Computed values

compound	space group	case	functional	result
MgZrO3	R3c	-	the RPA on formation and cohesion (on r2SCAN's orbitals)	cohesive energy by the RPA 6.32 eV per atom
Hf2Ni3Al5(010) slab	No. 36	spin-paired calculation	r2SCAN	surface energy 1.89 J/m2
TaMn2B4	Immm	-	r2SCAN	net magnetic moment 0.66 μB/atom
MgGaAlS4	No. 82	-	r2SCAN+rVV10	net magnetic moment 0.00 μB/atom